First-principles data

With DFT-r2SCAN, we obtain for a slab model of the (001) surface of WNb$_{2}$ (thickness of about 10 Å, with substitution of the outermost Nb by Mo) an electronic DOS in a window of about ±0.2 eV centered on the Fermi energy of 1.442 states/eV per atom.
With r2SCAN+rVV10, we obtain for the (110) surface of FeRh5Ga4 (P4/mmm) (4.2 Å film) a WF of 4.8 eV.
With DFT-HSE06, we obtain for tetragonal YMg$_{2}$Sr (P4/mmm, tetragonal) an electronic DOS in a window of about ±0.2 eV centered on the Fermi energy of 0.810 states/eV per atom and a mean Fermi speed of 3.766 10⁵ m/s.
With rev-vdW-DF2, we obtain for a Sc atom occupying an Ir lattice site (Sc$_\text{Ir}$) in trigonal IrGe$_{4}$ (P3$_{1}$21, trigonal) (1 of 6 replaced) (remark: doubtful: it includes the strain energy of another functional's geometry) a substitution energy E$_{sub}$ of 1.1 eV.
With DFT-HSE06, we obtain for monoclinic Nb$_{4}$GeSe$_{8}$ (C2/m, monoclinic) an electronic DOS in a window of about ±0.4 eV centered on the Fermi energy of 0.391 states/eV per atom.
Calculations on rhombohedral AlGa$_{2}$BAs$_{4}$ (R3m, rhombohedral) with DFT-PBEsol yield an average volume per atom of 20 Å³ per atom.
Calculations on a neutral Ca vacancy (V$_\text{Ca}$) (13-fold site) in monoclinic In$_{2}$Ca$_{5}$ (C2/c, monoclinic) (28-atom simulation cell) with r2SCAN-L yield an electronic DOS in a window of about ±0.4 eV centered on the Fermi energy of 0.786 states/eV per atom.
Calculations on neutral Bi on the Ca site (Bi$_\text{Ca}$) (site 2 of 2) in tetragonal BiCa$_{8}$Sb$_{5}$ (I$\bar{4}$, tetragonal) (supercell size: 28 atoms, reference: pure elements) with DFT-PBEsol yield a defect formation enthalpy ΔH$_{f}$ of 1.6 eV.
Calculations on a vanadium atom occupying a Sc lattice site (site 1 of 2) in rhombohedral ScY$_{3}$O$_{6}$ (R$\bar{3}$, rhombohedral) (1 of 4 replaced) with DSH yield a calculated maximum bandgap in the neighbourhood of the Fermi energy of 6.434 eV, a calculated energy gap between occupied and unoccupied states of 6.434 eV, a net spin magnetization integrated over the cell of 2 μ_B and a largest on-site spin moment of 1.868 μ_B.
With PET-OMAD-S (machine-learned potential), we obtain for trigonal Zn$_{4}$HgMgTe$_{6}$ (P3m1, trigonal) an E$_{form}$ of -0.4 eV atom⁻¹.
Calculations on a neutral H vacancy (V$_\text{H}$) (4-fold site) in orthorhombic Na$_{2}$CsH$_{3}$ (Immm, orthorhombic) (supercell size: 30 atoms, reference: pure elements) with PBEsol+D3(BJ) (remark: doubtful: it includes the strain energy of another functional's geometry) yield a defect formation enthalpy ΔH$_{f}$ of 1.0 eV.
With DFT-PBEsol, we obtain for a slab model of the (110) surface of Ni$_{5}$V (film thickness ~9 Å, {311}-oriented with respect to the parent cubic axes, Pd in place of the outermost Ni) an electronic DOS in a window of about ±0.2 eV centered on the Fermi energy of 0.885 states/eV per atom.
With DFT-PBEsol, we obtain for tetragonal NiCoIr$_{2}$ (I4/mmm, tetragonal) an electronic DOS in a window of about ±0.4 eV centered on the Fermi energy of 1.446 states/eV per atom, a spin polarization near E$_{F}$ of -11.50 % and a largest on-site spin moment of 0.636 μ_B.
With DFT-HSE06, we obtain for a Hf atom occupying a vanadium lattice site (Hf$_\text{V}$) (site 1 of 2) in trigonal NbTaVC$_{3}$ (P3m1, trigonal) (25% Hf-doped) an electronic DOS in a window of about ±0.4 eV centered on the Fermi energy of 0.281 states/eV per atom.
With r2SCAN+SOC, we obtain for B substituting for Ge in half-Heusler ZrNiGe (F-43m) (1 in 8) a calculated maximum bandgap in the neighbourhood of the Fermi energy of 0.802 eV and a calculated energy gap between occupied and unoccupied states of 0.000 eV.
Calculations on the (101) surface of ZrRh5Al4 (P4/mmm) (8.7 Å film) with DFT-r2SCAN yield an electronic DOS in a window of about ±0.2 eV centered on the Fermi energy of 0.411 states/eV per atom.
With DFT-r2SCAN, we obtain for a Cd atom occupying an In lattice site (Cd$_\text{In}$) in rhombohedral BiInK$_{2}$Br$_{6}$ (R3, rhombohedral) (1 of 4 replaced) a calculated maximum bandgap in the neighbourhood of the Fermi energy of 0.747 eV and a calculated energy gap between occupied and unoccupied states of 0.000 eV.
With OFR2, we obtain for a S atom occupying an O lattice site (S$_\text{O}$) (site 4 of 4) in monoclinic BaH$_{2}$O$_{7}$Br$_{2}$ (C2/c, monoclinic) (1 of 14 replaced) a substitution energy E$_{sub}$ of 1.9 eV.
Calculations on orthorhombic Cu$_{7}$Ag$_{2}$ (Immm, orthorhombic) with GAM (remark: doubtful: it includes the strain energy of another functional's geometry) yield an E$_{form}$ of 0.1 eV atom⁻¹.
Calculations on PdCuBr6 (C2/m) with rev-vdW-DF2 yield an electronic DOS in a window of about ±0.4 eV centered on the Fermi energy of 0.557 states/eV per atom.
With TASK, we obtain for a neutral Br vacancy (4-fold site) in a sheet of Y2OBr2 (20-atom cell) (remark: doubtful) a WF of 3.3 eV.
Calculations on tetragonal Cr$_{4}$W$_{3}$V (P4/mmm, tetragonal) with BEEF-vdW yield an electronic DOS in a window of about ±0.2 eV centered on the Fermi energy of 0.616 states/eV per atom.
Calculations on Rh2AgAu3Zn6 (I4mm) with PET-OMAD-S (machine-learned potential) yield a transverse elastic wave velocity in the polycrystal of 1.766 km/s and an elastic Debye temperature θ$_{D}$ of 243.2 K.
Calculations on a Cd atom occupying a Cu lattice site (Cd$_\text{Cu}$) in tetragonal Cu$_{4}$Ni$_{4}$Sr$_{3}$ (I$\bar{4}$2m, tetragonal) (1 of 12 replaced) with HISS yield an electronic DOS in a window of about ±0.4 eV centered on the Fermi energy of 0.184 states/eV per atom.
Calculations on a neutral La vacancy (V$_\text{La}$) in rhombohedral Al$_{3}$PtLa$_{2}$ (R$\bar{3}$m, rhombohedral) (24-atom simulation cell) with r2SCAN+SOC yield an electronic DOS in a window of about ±0.4 eV centered on the Fermi energy of 0.562 states/eV per atom.
With optPBE-vdW, we obtain for a Na atom occupying a Bi lattice site (Na$_\text{Bi}$) (site 2 of 2) in monoclinic Bi$_{2}$SrO$_{4}$ (C2/m, monoclinic) (1 of 8 replaced) (remark: doubtful: the moment doesn't fit the electron count, so bands are partly filled on this k-mesh) a net spin magnetization integrated over the cell of 1.333 μ_B and a largest on-site spin moment of 0.635 μ_B.
Calculations on a neutral native Pt interstitial (Pt$_\text{i}$) in rhombohedral Au$_{2}$PtIrBa$_{6}$ (R3, rhombohedral) (30-atom simulation cell) with r2SCAN+D3(BJ)-ATM+SOC yield an electronic DOS in a window of about ±0.4 eV centered on the Fermi energy of 0.596 states/eV per atom.
Calculations on the (11-20) surface of Ga4BAs3Sb2 (R3m) (8.0 Å film) with vdW-DF3-opt2 yield a calculated smallest direct gap of 0.811 eV.
Calculations on a neutral Cu interstitial defect (Cu$_\text{i}$) in trigonal Sn$_{5}$Ge$_{7}$ (P3m1, trigonal) (in the tin-rich limit, using a cell of 36 atoms) with mBEEF (remark: doubtful: it includes the strain energy of another functional's geometry) yield a defect formation enthalpy ΔH$_{f}$ of 0.9 eV.
With DFT-HSE06, we obtain for the (110) face of tetragonal AgAu$_{4}$Nb (P4/mmm, tetragonal) (thickness t = 6.1 Å) an electronic DOS in a window of about ±0.2 eV centered on the Fermi energy of 0.523 states/eV per atom.
Calculations on a neutral Ti vacancy (site 2 of 2) in Ti6C5O (C2/m) (36-atom cell) with HISS yield an electronic DOS in a window of about ±0.4 eV centered on the Fermi energy of 0.123 states/eV per atom.
Calculations on neutral Sr on the Rb site (Sr$_\text{Rb}$) in tetragonal CdSrRb$_{2}$As$_{2}$ (P$\bar{4}$m2, tetragonal) (supercell size: 24 atoms, reference: pure elements) with DFT-r2SCAN yield a defect formation enthalpy ΔH$_{f}$ of 0.0 eV.